Simulation summary

Crystal  System  Functional  Remark  Arrhenius activation energy of desorption of the gaseous product (250 °C) [eV]  Log10 of the rate constant of desorption of the gaseous product in s⁻¹ (250 °C)
a-SiO2 (4.1 OH/nm²)  reaction O-H* + Si2Cl6 → O-Si(SiCl3)Cl2* + HCl, 1.45 nm² periodic slab, gas held at 10 Pa  transition-state theory on ωB97M-V//r²SCAN+rVV10  not checked against measurements; one patch of a glass that a learned potential made; the slab has a lower form  0.25  12.8